{"compound": "CsNaMnH6", "space_group": "F-43m", "method": "PBE", "frequency of the lowest Γ-point optical mode (negative values denote imaginary frequencies) [1/cm]": -306.9}
{"compound": "InAlO3", "space_group": "P63/mmc", "method": "PBE+D3(BJ)", "calculated direct gap Eg,dir [eV]": 2.745}